First-principles data

amorphous SiO2 of low density, reaction Si-O + H2O → Si-OH + H-O of one molecule with one Si-O bond, at one 1.63 Å bond picked for a low transition state and for a low product, with the attacked Si bonded to 4 O, and the leaving O to 2 Si at an angle of 160° to the bond by rev-vdW-DF2 on r²SCAN+rVV10 geometries (remark: barely checked against measurements; the glass is a bond-switching model; probably about 0.2 eV too low, to judge by coupled cluster on molecules) → saddle-point energy (isolated molecule + pristine glass taken as zero) 0.49 eV, activation energy E_a from the lowest-energy pre-reaction state at the bond 0.99 eV